Simulation summary

SOCl2 on the (101) face of low-cristobalite SiO2 bearing 4.9 single silanol groups per nm², adsorbed without dissociation, 0.61/nm² by r2SCAN+rVV10 => d_min(H···O) for O-H···O hydrogen bonds donated by the surface 1.89 angstrom, largest change in d(S–Cl) from the free to the adsorbed molecule -0.023 angstrom, largest change in d(S–O) from the free to the adsorbed molecule 0.014 angstrom
W(CO)6 on β-Si3N4(0001) (6.0 F/nm², 6.0 NH/nm²), adsorbed without dissociation, 0.67/nm² by r2SCAN+rVV10 => N-H(surf)···O hydrogen bond length (shortest, H···O) 2.29 angstrom
HBr on the TiN(111) surface passivated by a complete layer of NH where the next N layer would be, adsorbed without dissociation, 1.08/nm² by r2SCAN+rVV10 (remark: an idealized termination; at best metastable, as a reacted form is lower in r2SCAN+rVV10) => closest H···N hydrogen-bonding contact, adsorbate Br-H as donor 2.35 angstrom, largest change in d(Br–H) from the free to the adsorbed molecule 0.030 angstrom
ZrCp(NMe2)3 adsorbed on Si(100)-(2×1), with one NH2 and one H on each dimer, and every NH2 on the same side of the row, adsorbed without dissociation, 0.85/nm² by r2SCAN+rVV10 => d_min(H···N) for N-H···N hydrogen bonds donated by the surface 2.23 angstrom, largest change in d(Zr–C) from the free to the adsorbed molecule -0.030 angstrom, largest change in d(Zr–N) from the free to the adsorbed molecule 0.022 angstrom
acetone adsorbed on hydroxylated anatase TiO2(001), with 4.7 terminal OH per nm², adsorbed without dissociation, 0.78/nm² by r2SCAN+rVV10 (remark: the real surface's reconstruction is left out; at best metastable, as a reacted form is lower in r2SCAN+rVV10) => d_min(H···O) for O-H···O hydrogen bonds donated by the surface 1.57 angstrom, largest change in d(C–O) from the free to the adsorbed molecule 0.015 angstrom, largest Δd(C-C) on adsorption -0.015 angstrom
hexafluorobutadiene adsorbed on amorphous Al2O3 with 7.2 OH per nm², coverage 0.90 per nm², intact by r2SCAN+rVV10 (remark: one small patch, and a learned potential made the glass; the surface is metastable, as it has a lower form) => O-H(surf)···F hydrogen bond length (shortest, H···F) 2.01 angstrom, largest change in d(C–F) from the free to the adsorbed molecule 0.025 angstrom
EtSH adsorbed on AlN(0001), with NH2 on three in four of the top Al atoms and NH3 on the rest, adsorbed without dissociation, 1.00/nm² by r2SCAN+rVV10 (remark: the slab has an unscreened polarization field) => closest H···N hydrogen-bonding contact, adsorbate S-H as donor 2.30 angstrom, largest change in d(S–H) from the free to the adsorbed molecule 0.010 angstrom
SiMe3(NMe2) adsorbed on hydroxylated β-Ga2O3(010), with 5.8 terminal OH and 5.8 bridging OH per nm², adsorbed without dissociation, 0.73/nm² by r2SCAN+rVV10 => O-H(surf)···N hydrogen bond length (shortest, H···N) 1.72 angstrom, largest change in d(Si–N) from the free to the adsorbed molecule 0.031 angstrom, largest change in d(C–N) from the free to the adsorbed molecule 0.014 angstrom